Q: What does HSE06-D3(BJ)//r²SCAN+rVV10 give for the reaction [C6H6N]H* + Ru(EtCp)2 → [C6H6N]Ru(EtCp)* + EtCpH (Ru(EtCp)2 = bis(ethylcyclopentadienyl)ruthenium) at a full inhibitor layer of aniline (bound by aniline → aniline*; 3.3 per nm²), less one molecule per cell, on amorphous HfO2 with 6.7 F per nm² (1.19 nm² cell) (remark: not checked against measurements; one patch of a glass that a learned potential made; other bonds change too; the slab has a lower form)?
A: The ΔE_rxn (separated reactants → adsorbed products) is 1.30 eV and the overall reaction energy, separated reactants to separated products is 2.11 eV.